{"compound": "2×1-reconstructed Si(001) with all other surface sites terminated by H", "system": "reaction C3H7* → H* + C3H6(g) (β-hydride elimination; the group's β H atom goes to the Si atom that bore the alkyl) at the two atoms of one dimer (Si-C3H7 and Si-H), slab area 2.36 nm² per cell", "method": "r2SCAN+rVV10", "post-reaction bond distance R(H-Si) of the newly formed bond [Å]": 1.49}